Calculated properties

1. Ba2ScMoO6 [I4/mmm]: r²SCAN+U largest sphere-integrated spin magnetisation 0.51 μB
2. Y₄ZnSeS₂ [P2/m, monoclinic]: r²SCAN unscreened intraband plasma energy 2.90 eV, smallest principal Drude plasma energy ħω_p 2.58 eV, energy of the lowest plasmon mode 14.93 eV, Q_LSP (−ε′/ε″) at 633 nm 0.25, solar absorptance of an opaque sample 50 %, daylight transmission at 10 nm thickness 44 %